DFT results

- tungstenite (tungsten disulfide) (space group P6_3/mmc, hexagonal), point defect Mg_{i}: r2SCAN+rVV10 nearest-neighbour Mg–S distance, charge state +2 2.48 angstrom, nearest-neighbour Mg–S distance, charge state +1 2.47 angstrom, nearest-neighbour Mg–S distance, charge state 0 2.46 angstrom